Simulation summary

compound, symmetry, functional, result
SnSc8S4, I4/m, DFT (r2SCAN), average Bader charge of Sc 1.19 e; average Bader charge of Sn -2.11 e; average Bader charge of S -1.85 e
Ac2O6S, C2/c, DFT (r2SCAN), average Bader charge of Ac 2.32 e; average Bader charge of S 4.07 e; average Bader charge of O -1.45 e
C14H18Br2N2O2, P21/c, r2SCAN+rVV10, average Bader charge of C 0.27 e; average Bader charge of H 0.10 e; average Bader charge of O -1.24 e; average Bader charge of N -1.34 e; average Bader charge of Br -0.20 e
YPt2B, P6222, DFT (r2SCAN), average Bader charge of Y 1.86 e; average Bader charge of Pt -1.07 e; average Bader charge of B 0.29 e
ZnAcSbO5, C2/c, DFT (r2SCAN), average Bader charge of Zn 1.30 e; average Bader charge of Ac 2.36 e; average Bader charge of Sb 3.08 e; average Bader charge of O -1.35 e
Sr2As, Fm-3m, r2SCAN+rVV10, average Bader charge of Sr 1.25 e; average Bader charge of As -2.50 e
SnB2S4, P21/c, DFT (r2SCAN), average Bader charge of Sn 1.14 e; average Bader charge of B 1.64 e; average Bader charge of S -1.10 e
MnCrAs2, P-3m1, DFT (r2SCAN), average Bader charge of Cr 0.98 e; average Bader charge of Mn 0.95 e; average Bader charge of As -0.96 e